crystal, system, functional, remark, "log10 of the reaction probability per collision from the gas (300 °C, if the layer doesn't block it)"
elementary step O2* → 2O* on Ru(0001) in the presence of 5.9 CO* per nm², in-plane cell area 1.02 nm², harmonic transition-state theory on rev-vdW-DF2, "this method missed its lab check on clean surfaces' barriers; any barrier to entering the layer is left out; no saddle, as the path falls straight to the products", 0.0